[LDA] Li2SiO3 in Cmc21, Al substituting for Si, 1 in 6 (remark: doubtful: it includes the strain energy of another functional's geometry): ΔE_sub = 2.71 eV